DFT results

r2SCAN+rVV10 gives the (1 0 0) face of PdSr₃Ba₂ (space group Immm, No. 71) (thickness t = 8.8 Å) a computed energy gap of 0.00 eV.

HSE12 gives the (11-20) face of NbZr₃C₂N₂ (space group R-3m, No. 166) (thickness t = 4.8 Å) a computed energy gap of 0.00 eV.